DFT results

SCAN+rVV10 run on (100) tetragonal BaAuNiSn₂ surface (space group P4/nmm, no. 129), 7.0 Å thick layer finished: N(E) within ~0.2 eV of E_F = 0.595 states/eV per atom
LDA run on Zr5Ge3O (space group P-31m) finished: N(E) within ~0.4 eV of E_F = 0.448 states/eV per atom
PBEsol run on Ru4FeAl5 (space group P4/mmm) (remark: without LO-TO splitting) finished: highest phonon wavenumber at q = 0 (without LO–TO splitting) = 338 cm⁻¹
PBEsol run on BaMgSnAs2 (space group Cmc21) finished: a-axis length = 4.530 Å, unit-cell parameter b = 16.92 Å, c-axis lattice parameter = 7.152 Å, volumetric mass density = 5.212 g/cm3, mean NN distance = 2.824 Å, closest atom–atom distance = 2.661 Å
r2SCAN run on monoclinic Fe₄Pt₃Ni (space group C2/m, no. 12), Co substituting for Pt (Co_Pt) (next to 8 Fe, 2 Ni and 2 Pt), Co doping level: 8.33% finished: N(E) within ~0.4 eV of E_F = 0.635 states/eV per atom, spin polarization around the Fermi energy = -57.36 %, net spin magnetisation per cell = 57.96 Bohr magnetons, largest atomic spin magnetic moment = 3.271 Bohr magnetons
LDA run on AuGa, (10-10)-oriented slab, about 10 Å thick, with silicon in place of the outermost gallium finished: work function Φ = 4.90 eV
PBEsol run on orthorhombic InGa₃P₃As (space group Amm2, no. 38), Sn substituting for Ga (Sn_Ga) (next to 1 As and 3 P), substituted fraction x = 1/12 (remark: doubtful) finished: substitutional energy = 1.41 eV
r²SCAN+rVV10 run on monoclinic ordered Sn₀.₅Ge₀.₅Se (space group P2₁/m, no. 11), nanosheet, 1 ML finished: enthalpy of formation = -0.20 eV atom⁻¹
MACE-MPA-0 (machine-learned potential) run on CaMgPt2Al2 (space group P-3m1) finished: enthalpy of formation = -0.89 eV atom⁻¹
r2SCAN run on orthorhombic ordered Zr₂Al₀.₂₅In₀.₇₅ (space group Imm2, no. 44) finished: B_0 = 105 GPa
rev-vdW-DF2 run on β-InSe, Au substituting for Se (Au_Se), substituted fraction x = 1/16 (remark: doubtful: the moment doesn't fit the electron count, so bands are partly filled on this k-mesh) finished: net spin magnetisation per cell = 0.781 Bohr magnetons, largest atomic spin magnetic moment = 0.079 Bohr magnetons
MACE-MPA-0 (machine-learned potential) run on tetragonal Al₄SnGeTe₂ (space group I-4, no. 82) finished: volume per atom = 28.9 A^3/atom
r2SCAN run on monoclinic V₂WSi₅Ge (space group C2, no. 5) finished: average bond length from Si to its 10 closest atoms = 2.601 Å, average bond length from Ge to its 10 closest atoms = 2.617 Å
LDA (VWN) run on AlB2N3 (space group P63mc) finished: calculated largest energy gap near the Fermi level = 3.776 eV, calculated energy separation between the highest filled and lowest empty states = 3.776 eV
rVV10 run on tetragonal PH₄Br (space group P4/nmm, no. 129), nanosheet, 3 layers thick finished: conduction band minimum below the vacuum level = 3.78 eV
r²SCAN+rVV10 run on Hf2ZrSn2Se10 (space group P-3m1), neutral Zr-on-Sn antisite, 45-atom cell, from the pure elements (remark: doubtful: it includes the strain energy of another functional's geometry) finished: E_f = -2.73 eV
r²SCAN+SOC run on (001) monoclinic Ca₂BiF surface (space group P2₁/c, no. 14), 13.8 Å thick layer finished: calculated E_g = 1.15 eV
MEAM (force field) run on PdCu3 (space group I4/mmm), (100) surface, 5.5 Å film finished: surface energy per unit area = 1.52 J m-2
r2SCAN run on CaCo3B2 (space group P6/mmm), Lu substituting for Ca, 1 in 6 finished: N(E) within ~0.4 eV of E_F = 0.403 states/eV per atom
PBEsol run on AuCu6Sn5 (space group P-6m2), neutral Sn vacancy (site 3 of 3), 36-atom cell, from the pure elements finished: E_f = 1.76 eV
RPA@r²SCAN run on monoclinic As₂SO₂ (space group C2, no. 5) (remark: doubtful: it includes the strain energy of another functional's geometry) finished: enthalpy of formation = -0.90 eV atom⁻¹
LDA run on LiBa3Ta2O9 (space group P-3m1), neutral Ba vacancy (site 1 of 2), 30-atom cell, from the pure elements (remark: doubtful: it includes the strain energy of another functional's geometry) finished: E_f = 10.54 eV
PBEsol run on orthorhombic NbMoSi (space group Pnma, no. 62) finished: B_0 = 229 GPa
r2SCAN run on Cd5HgSe6 (space group Cm), Al substituting for Cd (site 4 of 5), 1 in 15 finished: a-axis length = 16.05 Å, unit-cell parameter b = 4.335 Å, c-axis lattice parameter = 10.36 Å, average distance from the impurity site to the 4 nearest atoms = 2.435 Å, change in average atomic volume = -0.266 %
PBEsol run on CrB-type ZrSi, Hf substituting for Zr (Hf_Zr), substituted fraction x = 1/12 finished: substitutional energy = 0.26 eV
PBEsol run on (010) orthorhombic In₂GaP₂Sb surface (space group Imm2, no. 44), 6.3 Å thick layer (remark: doubtful: the gap is so narrow that the bands may be crossed or inverted) finished: calculated minimum direct energy gap = 0.735 eV
PET-OMat-S (machine-learned potential) run on CuBSSe (space group I212121) finished: volume per atom = 15.6 A^3/atom
HISS run on (001) monoclinic AgGaOS surface (space group P2₁/c, no. 14), 11.6 Å thick layer finished: calculated E_g = 3.15 eV
PBEsol+DMFT run on TeO2 (space group C2/c), Fe substituting for Te, 1 in 8 finished: largest long-lived d-shell local moment in the paramagnetic state = 3.849 Bohr magnetons, maximum instantaneous local moment of a d shell = 3.963 Bohr magnetons
LDA run on (100) monoclinic Mn₂Ni₄Zn₃ surface (space group C2/m, no. 12), 11.2 Å thick layer finished: N(E) within ~0.2 eV of E_F = 0.547 states/eV per atom, spin polarization around the Fermi energy = -2.58 %, largest atomic spin magnetic moment = 3.821 Bohr magnetons
r2SCAN run on Y3Se2 (space group R-3m), (11-20) surface, 7.8 Å film finished: work function Φ = 2.87 eV
HISS run on HfCoSi (space group Pnma), (001) surface, 7.0 Å film finished: calculated E_g = 0.00 eV